According to MACE-MPA-0 (machine-learned potential), Cu1 In1 O3 S1 Sr2 [P4/nmm] has a lowest optical phonon at the zone centre (negative if imaginary) of -69.89 cm⁻¹.